Within r2SCAN+U, NaCa2GdFe4Ti8O24 (Pmm2) is found to have a ρ of 4.87 g cm⁻³ and a formation energy ΔEcp relative to the most competing phases of 12 meV/atom.
Within PBE0, SrAcGaTiO6 (P42/mmc) is found to have a cell volume per atom of 12.0 Å³ per atom.
Within r2SCAN+U, Li2CoFeO4 (R-3m) (remark: the magnetic order is undecided) is found to have a volume magnetization μ0M of 0.85 T and a ferromagnetic stabilization energy relative to the lowest competing magnetic order of 0.0 meV per magnetic atom.
Within PBEsol, the (0001) surface of Zr4InC3 (P63/mmc) is found to have a surface energy per unit area of 1.71 J/m².
TlCa2I5 (Cmcm) was studied in HSE06, where its net magnetic moment μ equals 0.00 μB/atom.
Within r²SCAN, Pb4MgSeS4 (I4/m) is found to have an optical permittivity ε_opt of 11.15, a frequency of the lowest-lying optic mode at the zone centre of 33 1/cm, a wavenumber of the highest vibrational mode at the Brillouin zone center with TO–LO splitting of 272 1/cm and an average polar-mode frequency ⟨ω⟩ of 38 1/cm.
The (01-18) surface of MgAlPS (R3m) was studied in r²SCAN, where its surface energy per unit area equals 0.82 J/m².
Within r2SCAN, from the optical spectrum, ScTa3C4 (Pm-3m) is found to have a free-carrier plasma energy of 6.53 eV.